DFT results

Task: estimate the PET-OMat-S (machine-learned potential) result for Co4Ge4Hf3 in No. 71.
Answer: G_H 92.85 GPa, Hill-averaged Young's modulus 235.3 GPa, ν_VRH 0.267, longitudinal sound velocity v_l (polycrystalline) 5.195 km s⁻¹, polycrystalline transverse sound velocity 2.928 km s⁻¹ and Debye temperature (elastic) 395.0 K